Computed values

| Formula | Theory | In s contribution to the conduction band minimum [%] |
|---|---|---|
| wolframite indium niobate | r²SCAN | 25.1 |